{"formula": "wurtzite GaN", "sg": "P6_3mc", "case": "pair made of interstitial N and interstitial N, charge +1, spin 1/2, about C1 symmetry, nucleus: Ga with 4 N at 1.93 to 1.94 Å, 2.72 Å from the atom with the most spin", "xc": "PBEsol on HSE06 geometries", "remark": "the isotropic part lacks core polarization", "isotropic hyperfine parameter a(⁶⁹Ga) [MHz]": 67.4, "Ga-69 dipolar hyperfine constant A_dip (A∥ = A_iso + 2A_dip) [MHz]": 4.19}